First-principles data

Mo<sub>6</sub>BGe<sub>2</sub> (space group No. 162) by MS-PBEl (remark: doubtful: the cell and its end members may not have kept one structure) => mixing energy relative to Mo<sub>2</sub>Ge and Mo<sub>2</sub>B in the P-31m structure -17.19 meV per atom